compound	space group	case	method	RPBE E<sub>ads</sub>(O<sub>2</sub>, molecular) [eV]
BaPtSb	P-6m2	(10-11) surface	RPBE	-1.74
Rb<sub>2</sub>Ag<sub>2</sub>PdTe<sub>3</sub>(001) surface	P2<sub>1</sub>/m	-	RPBE	-0.44
K2MgAu9	Pmmm	(110) surface	RPBE	-1.14